Calculated properties

corundum Al<sub>2</sub>O<sub>3</sub>, Pt<sub>i</sub> diffusion, +2 charge state, unpaired electrons: 2; HSE06 hybrid DFT (remark: If the spin changes on the way, to 0 unpaired electrons, the barrier in r2SCAN could be as low as 1.50 eV; If the spin changes on the way, to 0 unpaired electrons, the barrier in HSE06 could be as low as 1.47 eV); ΔE<sub>m</sub> for 3D migration 2.61 eV
GaAs (gallium arsenide), Cl<sub>i</sub> diffusion, +1 charge state; CCSD(T) embedded in RPA+ (remark: not checked against measurements); ΔE<sub>m</sub> for three-dimensional migration 1.17 eV
Y3ScO6 in R-3, O migration by the vacancy mechanism, charge: -2, path: the easiest; r2SCAN on a learned potential's paths; E<sub>mig</sub> 0.90 eV
Sc2O3 in Ia-3, Ca migration by the vacancy mechanism, bixbyite, on Sc's site, paired with a vacancy of Sc, charge -4; HSE06 hybrid DFT (remark: The guest and the vacancy have formal charges of one sign, so they may repel, and be kept together only by the definition); ΔE<sub>m</sub> for 3D migration 2.50 eV; highest saddle-point energy for solute jumps 1.98 eV